GGA-PBEsol run on NbMo2CN2 (P-6m2) finished: unit-cell edge length a = 2.895 Å, lattice parameter c = 8.446 Å, theoretical density = 8.797 g/cm3, average nearest-neighbour interatomic distance = 2.179 Å, shortest bond length from Mo to its first coordination sphere = 2.173 Å, longest Mo–neighbour distance in the first coordination sphere = 2.175 Å
GGA-PBEsol run on dimanganese arsenide (P4/nmm), +2.4% uniaxial strain along [110] finished: unit-cell edge length a = 3.586 Å, lattice parameter c = 6.198 Å, theoretical density = 7.705 g/cm3, average nearest-neighbour interatomic distance = 2.407 Å, shortest bond length from Mn to its first coordination sphere = 2.401 Å, longest Mn–neighbour distance in the first coordination sphere = 3.168 Å; vs expt.: unstrained Mn2As (Cu2Sb type, P4/nmm): a = 3.78, c = 6.25 Å
GGA-PBE run on MgZnO2 (Cm), Cm order with 56% unlike pairs finished: unit-cell edge length a = 11.88 Å, b = 3.302 Å, lattice parameter c = 7.747 Å, theoretical density = 4.116 g/cm3, average nearest-neighbour interatomic distance = 1.990 Å, lattice parameter β (conventional cell) = 104.1 deg
GGA-PBEsol run on CdTiSb2 (R3m) finished: unit-cell edge length a = 4.462 Å, lattice parameter c = 17.67 Å, theoretical density = 6.601 g/cm3, average nearest-neighbour interatomic distance = 2.742 Å